Simulation summary

- methyl-terminated amorphous SiO$_2$ with residual OH (2.8 Si-CH$_3$ and 1.4 OH per nm²), a model of SiOCH, reaction [CH3O3S]* + Ru(tmm)(CO)3 → [CH3O3S]Ru(tmm)(CO)2* + CO (Ru(tmm)(CO)3 = tricarbonyl(trimethylenemethane)ruthenium) at a full inhibitor layer of methanesulfonic acid (bound by MeSO3H + OH* → CH3SO3* + H2O; 0.7 per nm²), 1.45 nm² cell, gas at 10 Pa: transition-state theory on ωB97M-V//r²SCAN+rVV10 (remark: not checked against measurements; an unconfirmed saddle; one patch of a glass that a learned potential made; the slab may have a lower form; with estimated vibrations) log10 of the rate constant of the reaction from the adsorbed state in s⁻¹ (250 °C) -4.1